Relaxed structures from a DFT study of these cases:
- an O vacancy with added OH near the interface of nitrided SiO2 on the polar faces of 4H-SiC
- an O vacancy near the interface of nitrided SiO2 on the polar faces of 4H-SiC

They can include metastable forms and reference structures, such as a clean host or a free molecule. Learned potentials proposed many of the starting structures, and made any amorphous part.

A periodic cell (C83H4N13O62Si122, net moment 1 μB), relaxed in r2SCAN:
284
Lattice="11.0972 0 0 -0.4268 11.089 0 -0.4669 -0.38 26.8402" pbc="T T T"
C 8.001 0.718 0.537
C 2.043 2.068 0.716
C 3.302 7.299 0.687
C 0.223 7.958 0.672
C 10.146 2.946 0.794
C 6.353 6.528 0.753
N 5.019 1.393 0.921
C 1.235 5.071 0.868
N 8.389 8.801 0.879
N 5.419 9.582 0.861
N 2.464 10.264 0.939
N 10.558 10.984 0.894
N 7.11 3.624 0.964
N 4.208 4.299 0.973
N 9.268 5.836 0.996
Si 7.118 10.024 1.246
Si 9.743 1.147 1.306
Si 6.696 1.918 1.344
Si 5.041 7.869 1.275
Si 2.009 8.564 1.32
Si 10.06 9.302 1.286
Si 1.591 0.337 1.361
Si 3.772 2.603 1.36
Si 0.78 3.344 1.423
Si 8.793 4.149 1.421
Si 5.857 4.792 1.434
Si 2.961 5.53 1.427
Si 8.064 7.09 1.393
Si 4.153 10.774 1.357
Si -0.142 6.263 1.459
C 1.59 0.397 3.249
C 9.696 1.152 3.21
C 6.723 1.877 3.237
C 5.006 7.794 3.192
C 2.004 8.516 3.221
C 10.138 9.258 3.203
C 7.142 10.049 3.178
C 4.154 10.754 3.245
C 3.725 2.611 3.257
C 0.759 3.353 3.29
C 8.845 4.108 3.291
C 5.869 4.848 3.299
C 2.897 5.584 3.293
C -0.106 6.308 3.311
C 7.993 7.077 3.27
Si 8.85 10.507 3.839
Si 6.289 0.162 3.871
Si 3.299 0.89 3.888
Si 0.312 1.625 3.881
Si 8.419 2.374 3.883
Si 5.439 3.11 3.894
Si 2.466 3.85 3.909
Si 10.56 4.582 3.916
Si 7.57 5.349 3.913
Si 4.596 6.085 3.9
Si 1.604 6.808 3.902
Si 9.702 7.56 3.898
Si 6.712 8.319 3.851
Si 3.722 9.027 3.857
Si 0.734 9.758 3.868
C 8.846 10.507 5.748
C 6.286 0.165 5.775
C 3.3 0.9 5.783
C 0.31 1.634 5.774
C 8.422 2.379 5.777
C 5.442 3.121 5.784
C 2.458 3.862 5.793
C 10.559 4.597 5.795
C 7.568 5.353 5.795
C 4.59 6.092 5.788
C 1.598 6.819 5.792
C 9.698 7.565 5.785
C 6.704 8.311 5.762
C 3.72 9.031 5.766
C 0.737 9.763 5.768
Si 1.591 0.398 6.393
Si 9.699 1.138 6.387
Si 6.716 1.888 6.408
Si 3.737 2.629 6.405
Si 0.746 3.364 6.402
Si 8.844 4.113 6.398
Si 5.862 4.854 6.412
Si 2.886 5.593 6.409
Si -0.117 6.334 6.402
Si 7.988 7.08 6.408
Si 5.004 7.814 6.41
Si 2.017 8.542 6.415
Si 10.127 9.287 6.404
Si 7.138 10.027 6.398
Si 4.151 10.757 6.405
C 1.592 0.4 8.276
C 9.698 1.14 8.268
C 6.713 1.898 8.299
C 3.739 2.639 8.284
C 0.744 3.373 8.284
C 8.836 4.126 8.271
C 5.854 4.859 8.302
C 2.885 5.599 8.29
C -0.124 6.347 8.28
C 7.987 7.084 8.302
C 5 7.815 8.304
C 2.014 8.548 8.317
C 10.127 9.296 8.301
C 7.134 10.03 8.295
C 4.147 10.761 8.304
Si -0.109 -0.069 8.931
Si 7.994 0.666 8.926
Si 5.002 1.402 8.93
Si 2.041 2.115 8.884
Si 10.101 2.875 8.859
Si 7.137 3.632 8.923
Si 4.151 4.364 8.941
Si 1.17 5.133 8.885
Si 9.275 5.848 8.919
Si 6.279 6.585 8.937
Si 0.3 8.061 8.948
Si 8.42 8.81 8.935
Si 5.427 9.533 8.942
Si 3.295 7.317 8.953
Si 2.438 10.272 8.952
C 2.048 2.111 10.748
C 10.091 2.88 10.711
C 1.168 5.15 10.749
C -0.104 -0.053 10.841
C 7.994 0.678 10.826
C 4.992 1.407 10.824
C 7.142 3.646 10.816
C 9.277 5.857 10.817
C 6.279 6.591 10.836
C 8.42 8.826 10.832
C 5.42 9.528 10.846
C 4.15 4.371 10.851
C 3.284 7.315 10.863
C 0.285 8.065 10.86
C 2.43 10.273 10.867
Si 0.736 3.378 11.151
Si 9.713 1.191 11.435
Si 6.701 1.921 11.418
Si 8.871 4.122 11.411
Si 7.994 7.096 11.434
Si 1.595 0.438 11.506
Si 3.708 2.644 11.459
Si 5.868 4.869 11.471
Si 2.848 5.585 11.487
Si -0.117 6.325 11.484
Si 4.989 7.797 11.496
Si 1.989 8.541 11.493
Si 10.122 9.327 11.483
Si 7.126 10.046 11.455
Si 4.146 10.77 11.467
C 0.735 3.374 12.877
C 9.732 1.219 13.348
C 6.665 1.938 13.282
C 8.91 4.131 13.317
C 7.998 7.112 13.304
C 7.117 10.063 13.344
C 3.688 2.66 13.371
C 5.905 4.883 13.388
C 2.825 5.551 13.426
C -0.127 6.307 13.442
C 4.969 7.772 13.423
C 1.97 8.535 13.382
C 10.112 9.365 13.399
C 4.148 10.762 13.362
C 1.596 0.463 13.506
Si 8.391 2.43 13.843
Si 6.276 0.222 13.943
Si 0.364 1.888 13.909
Si 2.213 3.786 13.89
Si -0.373 4.44 13.89
Si 7.661 5.385 13.917
Si 3.685 9.034 13.947
Si 3.342 0.937 14.013
Si 5.42 3.182 13.983
Si 9.675 7.635 13.968
Si 6.699 8.318 13.975
Si 8.8 10.611 13.965
Si 4.55 6.01 14.059
Si 1.568 6.781 14.087
Si 0.718 9.789 14.09
C 0.727 3.354 15.2
O 7.949 5.478 15.539
H 6.713 8.315 15.457
O 3.659 1.026 15.635
O 3.48 8.981 15.573
O 8.563 10.799 15.595
N 6.334 0.501 15.664
N 5.397 3.158 15.744
O 4.536 5.716 15.7
N 9.489 7.822 15.682
N 0.732 9.462 15.842
N 1.626 6.829 15.868
Si 5.084 1.522 16.287
H 8.563 2.669 16.271
H 0.715 3.331 16.289
Si 2.131 8.468 16.322
Si 8.964 6.368 16.443
Si 7.867 0.54 16.466
Si 4.998 4.53 16.736
O 10.332 5.479 16.699
Si -0.63 8.81 16.722
O 8.412 1.999 16.952
Si 0.597 6.276 17.174
O 6.099 5.211 17.718
O 0.019 7.701 17.73
O 3.91 3.93 17.829
O 8.19 6.809 17.764
O 7.542 -0.145 17.865
O 4.946 1.541 17.904
O 2.588 8.435 17.853
O 9.75 9.703 17.868
O 1.143 5.644 18.588
Si 6.872 6.342 18.568
Si 4.003 2.583 18.748
O 0.314 0.623 18.85
O 5.963 7.652 18.856
O 2.535 1.946 18.952
Si 10.015 10.472 19.263
Si 7.533 0.139 19.438
Si 2.43 8.803 19.409
O 2.116 10.391 19.45
Si 1.749 0.712 19.599
O 9.04 -0.206 19.892
O 7.451 5.715 19.928
O 5.932 10.213 19.908
O 7.371 1.658 20.002
Si 0.659 6.324 20.024
Si 5.454 8.665 20.015
O 10.127 6.13 20.126
O 1.344 7.807 20.091
O 3.854 8.586 20.125
O 4.599 2.789 20.225
O -0.355 9.794 20.585
O 8.936 3.789 20.842
Si 8.801 5.42 20.765
O 1.426 0.859 21.198
Si 7.899 2.597 21.242
O 1.206 5.607 21.377
O 6.079 8.157 21.414
Si 5.13 2.581 21.733
O 6.566 3.323 21.832
Si 0.223 10.66 21.853
O 5.446 1.041 22.16
O 8.554 6.054 22.227
O 7.665 10.18 22.178
O 8.572 1.669 22.391
Si 6.596 9.063 22.643
O 10.531 0.006 22.803
O 4.017 3.106 22.764
O 1.283 9.889 22.809
Si 8.952 0.204 22.968
Si 1.307 5.753 22.98
O 2.356 6.896 23.428
O 5.37 9.814 23.368
O 1.841 4.345 23.54
Si 7.732 6.496 23.528
Si 5.299 0.242 23.561
O 7.338 8.052 23.62
O 6.396 5.592 23.678
O -0.084 6.112 23.715
O 3.734 0.212 23.874
Si 3.192 3.635 24.038
Si 2.06 10.335 24.165
O 8.57 -0.029 24.543
O 4.605 7.277 24.653
O 6.131 0.929 24.793
O 4.184 4.652 24.809
Si 5.296 5.818 24.829
O 8.647 6.381 24.832
Si 3.011 7.496 24.77
O 2.607 9.033 24.924
O 1.535 0.093 25.15
O 2.657 2.501 25.059
Si 10.169 6.011 25.093
O -0.041 2.094 25.204
O 8.312 2.357 25.317
Si 7.606 0.874 25.496
O 10.091 4.428 25.468
Si 1.441 1.622 25.683
Si 9.772 2.884 25.814
O 2.55 6.69 26.112
O -0.278 7.144 26.101
O 6.131 5.859 26.206
H 0.822 4.693 26.62

A periodic cell (C83H4N13O62Si122, charge +1), relaxed in HSE06:
284
Lattice="11.0972 0 0 -0.4268 11.089 0 -0.4669 -0.38 26.8402" pbc="T T T"
C 7.993 0.699 0.562
C 2.035 2.059 0.731
C 3.292 7.291 0.706
C 0.209 7.943 0.696
C 10.134 2.938 0.82
C 6.341 6.517 0.766
C 1.218 5.058 0.886
N 8.378 8.785 0.913
N 5.41 9.565 0.894
N 10.549 10.969 0.922
N 5.011 1.376 0.951
N 7.1 3.607 0.996
N 4.198 4.283 0.998
N 9.252 5.822 1.033
N 2.455 10.248 0.965
Si 9.735 1.132 1.327
Si 5.03 7.853 1.304
Si 1.996 8.549 1.348
Si 10.05 9.286 1.314
Si 7.108 10.006 1.275
Si 1.582 0.323 1.377
Si 6.686 1.901 1.37
Si 3.765 2.588 1.383
Si 0.77 3.33 1.443
Si 2.95 5.516 1.443
Si 8.05 7.075 1.421
Si 4.144 10.757 1.384
Si 8.78 4.135 1.452
Si 5.847 4.777 1.454
Si -0.157 6.248 1.485
C 9.688 1.132 3.23
C 4.997 7.772 3.217
C 1.996 8.496 3.245
C 10.13 9.237 3.226
C 7.133 10.028 3.203
C 1.582 0.378 3.267
C 6.715 1.855 3.26
C 3.717 2.59 3.278
C 0.751 3.332 3.31
C 8.836 4.086 3.318
C 5.86 4.828 3.32
C 2.886 5.564 3.311
C -0.116 6.287 3.336
C 7.982 7.056 3.296
C 4.146 10.732 3.27
Si 6.281 0.139 3.89
Si 3.291 0.868 3.903
Si 0.304 1.603 3.895
Si 8.411 2.351 3.901
Si 5.431 3.088 3.909
Si 2.458 3.828 3.923
Si 10.552 4.559 3.933
Si 7.561 5.328 3.933
Si 4.587 6.062 3.916
Si 1.595 6.786 3.918
Si 9.693 7.537 3.916
Si 6.702 8.297 3.871
Si 3.713 9.004 3.875
Si 0.726 9.737 3.883
Si 8.842 10.485 3.856
C 6.28 0.136 5.793
C 3.294 0.872 5.798
C 0.304 1.606 5.788
C 8.416 2.349 5.795
C 5.437 3.092 5.799
C 2.452 3.833 5.808
C 10.553 4.567 5.813
C 7.561 5.324 5.814
C 4.584 6.063 5.804
C 1.592 6.79 5.809
C 9.691 7.537 5.803
C 6.698 8.282 5.781
C 3.714 9.003 5.784
C 0.731 9.735 5.783
C 8.84 10.478 5.764
Si 1.585 0.369 6.399
Si 9.694 1.108 6.394
Si 6.711 1.858 6.417
Si 3.732 2.599 6.412
Si 0.741 3.334 6.41
Si 8.837 4.083 6.407
Si 5.856 4.823 6.422
Si 2.88 5.563 6.416
Si -0.124 6.303 6.41
Si 7.982 7.05 6.419
Si 4.998 7.783 6.419
Si 2.011 8.512 6.423
Si 10.121 9.257 6.412
Si 7.133 9.997 6.407
Si 4.145 10.728 6.414
C 1.588 0.364 8.284
C 9.694 1.103 8.278
C 6.71 1.861 8.312
C 3.738 2.603 8.295
C 0.741 3.336 8.296
C 8.831 4.089 8.284
C 5.852 4.822 8.315
C 2.882 5.562 8.299
C -0.129 6.309 8.291
C 7.984 7.046 8.316
C 4.996 7.777 8.315
C 2.009 8.511 8.325
C 10.123 9.261 8.311
C 7.13 9.994 8.307
C 4.143 10.726 8.316
Si -0.112 -0.105 8.93
Si 7.99 0.628 8.927
Si 5 1.366 8.934
Si 2.04 2.078 8.884
Si 10.098 2.838 8.858
Si 7.134 3.593 8.928
Si 4.148 4.328 8.944
Si 1.168 5.097 8.885
Si 9.272 5.807 8.925
Si 6.276 6.547 8.94
Si 0.296 8.022 8.947
Si 8.416 8.772 8.936
Si 5.423 9.494 8.943
Si 3.292 7.279 8.953
Si 2.433 10.235 8.951
C 2.051 2.068 10.749
C 10.09 2.836 10.713
C 1.169 5.109 10.75
C -0.105 -0.096 10.844
C 7.992 0.633 10.833
C 4.994 1.366 10.836
C 7.141 3.597 10.829
C 9.276 5.805 10.833
C 6.279 6.546 10.841
C 8.418 8.779 10.836
C 5.416 9.484 10.849
C 4.151 4.33 10.858
C 3.283 7.271 10.864
C 0.283 8.019 10.861
C 2.425 10.229 10.867
Si 0.739 3.336 11.135
Si 9.714 1.145 11.418
Si 6.699 1.872 11.419
Si 8.871 4.069 11.411
Si 7.993 7.048 11.43
Si 7.122 9.996 11.444
Si 1.596 0.396 11.497
Si 3.709 2.604 11.456
Si 5.868 4.824 11.47
Si 2.848 5.543 11.484
Si -0.115 6.278 11.481
Si 4.988 7.751 11.488
Si 1.988 8.495 11.482
Si 10.122 9.28 11.469
Si 4.14 10.724 11.454
C 0.74 3.328 12.862
C 9.731 1.173 13.345
C 6.686 1.881 13.31
C 8.91 4.055 13.345
C 8.004 7.059 13.304
C 7.113 10.007 13.341
C 3.695 2.618 13.375
C 5.912 4.833 13.393
C 2.827 5.504 13.426
C -0.125 6.253 13.439
C 4.97 7.72 13.416
C 1.969 8.484 13.37
C 10.116 9.315 13.385
C 4.135 10.713 13.35
C 1.594 0.419 13.492
Si 8.409 2.362 13.809
Si 6.251 0.15 13.925
Si 0.377 1.846 13.891
Si 2.216 3.743 13.878
Si -0.358 4.388 13.887
Si 7.668 5.338 13.912
Si 3.682 8.979 13.928
Si 8.806 10.548 13.921
Si 3.336 0.893 13.999
Si 5.423 3.135 13.985
Si 9.685 7.582 13.952
Si 6.699 8.258 13.966
Si 4.552 5.961 14.051
Si 1.57 6.734 14.085
Si 0.725 9.742 14.068
C 0.738 3.304 15.179
H 6.718 8.261 15.448
O 8 5.396 15.535
O 3.488 8.945 15.55
O 3.643 0.991 15.624
O 8.389 2.219 15.603
O 8.557 10.788 15.567
N 6.289 0.405 15.68
O 4.55 5.658 15.69
N 9.509 7.777 15.663
N 5.446 3.102 15.761
N 0.74 9.424 15.81
N 1.635 6.796 15.863
H 7.97 2.979 16.043
Si 7.869 0.646 16.235
Si 5.046 1.474 16.297
H 0.729 3.278 16.267
Si 2.135 8.438 16.289
Si 9.006 6.321 16.428
Si 5.019 4.499 16.74
O 10.37 5.443 16.704
Si -0.607 8.77 16.695
Si 0.623 6.258 17.188
O 6.142 5.168 17.705
O 8.216 6.771 17.729
O 0.029 7.682 17.721
O 7.888 0.903 17.781
O 3.931 3.918 17.825
O 2.584 8.433 17.815
O 9.779 9.701 17.809
O 4.911 1.518 17.907
Si 6.885 6.351 18.528
O 1.165 5.659 18.612
O 5.965 7.671 18.693
O 0.286 0.656 18.812
Si 3.998 2.583 18.763
O 2.518 1.983 18.949
Si 10.025 10.473 19.209
Si 7.615 0.379 19.302
O 6.029 10.335 19.3
Si 2.465 8.857 19.355
O 2.073 10.423 19.372
Si 1.722 0.741 19.566
O 9.004 -0.256 19.749
Si 5.535 8.834 19.741
O 7.457 5.808 19.923
Si 0.689 6.374 20.037
O 3.947 8.775 19.976
O 7.419 1.73 20.144
O 10.149 6.204 20.118
O 1.429 7.838 20.081
O 4.624 2.79 20.222
O -0.374 9.829 20.555
Si 8.815 5.512 20.758
O 8.925 3.883 20.853
O 6.225 8.468 21.14
O 1.413 0.879 21.158
Si 7.916 2.712 21.352
O 1.195 5.668 21.403
Si 5.125 2.616 21.752
Si 0.209 10.693 21.83
O 6.542 3.392 21.888
O 7.614 10.428 22.145
O 5.448 1.082 22.173
O 8.572 6.117 22.221
O 8.639 1.84 22.506
Si 6.623 9.213 22.502
O 10.523 0.068 22.764
O 3.985 3.124 22.753
O 1.262 9.934 22.795
Si 8.969 0.333 23.006
Si 1.295 5.78 23.01
O 5.339 9.82 23.257
O 7.362 8.16 23.427
Si 5.293 0.24 23.549
O 1.841 4.369 23.537
Si 7.74 6.607 23.497
O 2.34 6.92 23.462
O 6.405 5.714 23.684
O -0.093 6.111 23.755
O 3.732 0.216 23.872
Si 3.19 3.666 24.041
Si 2.038 10.367 24.16
O 8.614 0.008 24.565
O 4.586 7.322 24.685
O 6.146 0.867 24.794
O 4.204 4.686 24.776
Si 5.296 5.871 24.837
O 8.647 6.54 24.809
Si 2.992 7.529 24.799
O 2.559 9.06 24.925
O 1.517 0.145 25.128
O 2.654 2.544 25.075
Si 10.129 6.048 25.114
O -0.042 2.172 25.232
O 8.285 2.355 25.366
Si 7.608 0.86 25.526
O 9.976 4.471 25.489
Si 1.434 1.662 25.693
Si 9.742 2.911 25.843
O 2.549 6.722 26.142
O -0.292 7.137 26.145
O 6.107 5.879 26.226
H 0.79 4.683 26.637

A periodic cell (C83H4N13O62Si122, net moment 1 μB), relaxed in HSE06:
284
Lattice="11.0972 0 0 -0.4268 11.089 0 -0.4669 -0.38 26.8402" pbc="T T T"
C 7.989 0.7 0.566
C 2.031 2.061 0.735
C 3.288 7.292 0.711
C 0.205 7.945 0.701
C 10.13 2.939 0.825
C 6.336 6.518 0.771
C 1.214 5.059 0.889
N 8.374 8.786 0.915
N 5.406 9.566 0.896
N 10.545 10.97 0.924
N 5.008 1.377 0.953
N 7.096 3.608 0.998
N 4.194 4.284 1
N 9.248 5.824 1.034
N 2.451 10.249 0.968
Si 9.731 1.133 1.334
Si 5.026 7.855 1.312
Si 10.046 9.287 1.322
Si 7.104 10.006 1.283
Si 1.578 0.323 1.385
Si 6.682 1.902 1.377
Si 3.762 2.589 1.391
Si 0.766 3.332 1.45
Si 2.946 5.517 1.449
Si 8.046 7.076 1.428
Si 1.992 8.55 1.356
Si 4.14 10.758 1.392
Si 8.775 4.136 1.46
Si 5.843 4.778 1.461
Si -0.161 6.249 1.492
C 9.684 1.133 3.233
C 4.992 7.774 3.22
C 1.992 8.497 3.249
C 10.126 9.238 3.23
C 7.129 10.029 3.206
C 1.579 0.379 3.27
C 6.712 1.856 3.263
C 3.714 2.591 3.281
C 0.747 3.333 3.313
C 8.832 4.087 3.321
C 5.856 4.829 3.323
C 2.882 5.565 3.313
C -0.12 6.288 3.34
C 7.978 7.057 3.299
C 4.142 10.733 3.273
Si 6.277 0.14 3.899
Si 3.287 0.869 3.912
Si 0.3 1.604 3.904
Si 8.408 2.352 3.909
Si 5.428 3.089 3.917
Si 2.455 3.83 3.93
Si 10.548 4.56 3.941
Si 7.557 5.329 3.941
Si 4.583 6.064 3.924
Si 1.591 6.787 3.927
Si 9.689 7.538 3.924
Si 6.698 8.297 3.879
Si 3.709 9.006 3.884
Si 0.722 9.738 3.892
Si 8.838 10.486 3.865
C 6.276 0.137 5.795
C 3.29 0.873 5.802
C 0.3 1.606 5.791
C 8.413 2.35 5.798
C 5.433 3.093 5.802
C 2.45 3.834 5.809
C 10.55 4.568 5.816
C 7.558 5.324 5.817
C 4.58 6.064 5.806
C 1.588 6.791 5.813
C 9.688 7.537 5.807
C 6.694 8.281 5.782
C 3.711 9.004 5.787
C 0.727 9.736 5.787
C 8.836 10.479 5.767
Si 1.581 0.37 6.411
Si 9.69 1.108 6.406
Si 6.708 1.859 6.429
Si 3.729 2.6 6.423
Si 0.738 3.334 6.417
Si 8.834 4.083 6.419
Si 5.851 4.824 6.43
Si 2.876 5.563 6.426
Si -0.128 6.304 6.422
Si 7.978 7.05 6.43
Si 4.994 7.784 6.428
Si 2.007 8.513 6.434
Si 10.117 9.258 6.424
Si 7.129 9.996 6.415
Si 4.141 10.729 6.425
C 1.584 0.365 8.289
C 9.69 1.104 8.282
C 6.707 1.862 8.315
C 3.735 2.604 8.299
C 0.739 3.337 8.294
C 8.828 4.089 8.288
C 5.847 4.823 8.314
C 2.878 5.563 8.303
C -0.133 6.309 8.296
C 7.981 7.045 8.32
C 4.992 7.778 8.318
C 2.006 8.512 8.329
C 10.119 9.262 8.315
C 7.127 9.991 8.304
C 4.14 10.727 8.319
Si -0.118 -0.103 8.949
Si 7.987 0.624 8.938
Si 4.998 1.367 8.949
Si 2.036 2.08 8.894
Si 10.097 2.838 8.871
Si 7.129 3.595 8.941
Si 1.164 5.095 8.896
Si 9.268 5.804 8.943
Si 6.273 6.546 8.95
Si 8.412 8.771 8.946
Si 4.146 4.328 8.954
Si 3.288 7.28 8.962
Si 0.291 8.023 8.958
Si 5.421 9.496 8.952
Si 2.429 10.236 8.961
C 10.098 2.839 10.715
C 7.985 0.617 10.827
C 4.999 1.369 10.839
C 2.05 2.07 10.755
C 7.13 3.609 10.827
C 1.166 5.108 10.757
C 9.27 5.796 10.838
C 6.275 6.547 10.846
C 8.415 8.777 10.841
C -0.116 -0.087 10.851
C 4.147 4.331 10.862
C 3.28 7.271 10.867
C 0.279 8.02 10.864
C 5.413 9.484 10.853
C 2.422 10.23 10.87
Si 0.735 3.335 11.151
Si 6.73 1.88 11.444
Si 8.861 4.035 11.447
Si 7.995 7.042 11.437
Si 1.587 0.398 11.504
Si 9.682 1.172 11.454
Si 3.711 2.601 11.463
Si 5.865 4.823 11.476
Si 2.843 5.542 11.492
Si -0.123 6.274 11.486
Si 4.985 7.753 11.494
Si 1.983 8.497 11.487
Si 10.118 9.287 11.474
Si 7.12 9.998 11.452
Si 4.141 10.731 11.46
C 0.734 3.325 12.877
C 6.649 1.875 13.32
C 8 7.061 13.31
C 7.113 10.013 13.348
C 9.76 1.152 13.372
C 3.687 2.621 13.378
C 8.921 4.087 13.372
C 5.909 4.831 13.399
C 2.826 5.505 13.431
C -0.122 6.255 13.438
C 4.969 7.721 13.419
C 1.966 8.486 13.375
C 10.115 9.31 13.39
C 4.135 10.708 13.354
C 1.601 0.419 13.492
Si 8.408 2.356 13.66
Si 6.244 0.157 13.936
Si 0.374 1.837 13.913
Si 2.213 3.741 13.884
Si -0.364 4.391 13.899
Si 7.667 5.338 13.925
Si 9.685 7.58 13.95
Si 3.681 8.98 13.926
Si 8.814 10.551 13.941
Si 3.34 0.893 13.996
Si 5.416 3.127 13.99
Si 6.699 8.264 13.968
Si 4.552 5.961 14.053
Si 1.567 6.734 14.078
Si 0.721 9.748 14.067
C 0.747 3.309 15.193
H 6.713 8.261 15.45
O 3.638 0.988 15.628
O 8.4 2.213 15.592
O 7.958 5.416 15.559
O 3.485 8.938 15.552
O 8.547 10.772 15.585
N 6.291 0.405 15.693
O 4.548 5.669 15.698
N 9.507 7.775 15.668
N 5.43 3.109 15.769
N 0.737 9.427 15.815
N 1.625 6.795 15.864
H 7.973 2.978 16.007
Si 7.881 0.687 16.216
Si 5.047 1.474 16.29
H 0.744 3.286 16.281
Si 2.13 8.436 16.283
Si 8.989 6.326 16.43
Si 5.012 4.503 16.74
O 10.351 5.446 16.719
Si -0.611 8.771 16.694
Si 0.61 6.259 17.182
O 6.126 5.174 17.723
O 8.212 6.781 17.743
O 0.026 7.684 17.727
O 7.889 0.91 17.778
O 3.923 3.927 17.835
O 2.58 8.433 17.814
O 9.781 9.699 17.819
O 4.901 1.519 17.906
Si 6.876 6.357 18.529
O 1.154 5.661 18.613
O 5.955 7.677 18.701
O 0.271 0.666 18.826
Si 3.992 2.585 18.755
O 2.509 1.989 18.954
Si 10.014 10.476 19.211
Si 7.61 0.385 19.284
Si 2.457 8.86 19.349
O 6.021 10.343 19.305
O 2.057 10.425 19.371
Si 1.713 0.746 19.565
Si 5.525 8.844 19.74
O 8.993 -0.255 19.756
O 7.445 5.818 19.932
Si 0.68 6.381 20.029
O 3.937 8.787 19.979
O 7.411 1.728 20.145
O 10.141 6.21 20.124
O 1.424 7.843 20.085
O 4.613 2.784 20.223
O -0.386 9.835 20.563
Si 8.805 5.516 20.756
O 8.916 3.886 20.853
O 6.21 8.476 21.144
O 1.412 0.882 21.162
Si 7.908 2.711 21.346
O 1.185 5.675 21.401
Si 5.118 2.614 21.747
Si 0.203 10.7 21.831
O 6.534 3.39 21.888
O 5.442 1.081 22.177
O 8.568 6.112 22.227
O 7.615 10.425 22.155
O 8.631 1.843 22.506
Si 6.616 9.215 22.505
O 10.521 0.078 22.771
O 3.981 3.122 22.755
O 1.255 9.939 22.8
Si 8.965 0.338 23.009
Si 1.287 5.784 23.007
O 5.338 9.824 23.269
O 7.352 8.156 23.428
O 1.836 4.372 23.532
Si 7.734 6.604 23.499
O 2.332 6.922 23.465
Si 5.29 0.244 23.555
O 6.401 5.71 23.69
O -0.098 6.112 23.758
O 3.729 0.218 23.879
Si 3.183 3.667 24.039
Si 2.033 10.37 24.163
O 8.611 0.014 24.57
O 4.579 7.323 24.68
O 6.143 0.873 24.799
O 4.196 4.688 24.775
Si 5.289 5.872 24.84
O 8.642 6.542 24.811
Si 2.986 7.53 24.802
O 2.554 9.062 24.925
O 1.513 0.149 25.132
O 2.645 2.547 25.074
Si 10.124 6.05 25.119
O -0.047 2.174 25.236
O 8.281 2.359 25.371
Si 7.604 0.864 25.533
O 9.971 4.472 25.49
Si 1.429 1.664 25.7
Si 9.737 2.913 25.851
O 2.547 6.724 26.145
O -0.297 7.14 26.148
O 6.098 5.883 26.229
H 0.786 4.685 26.64
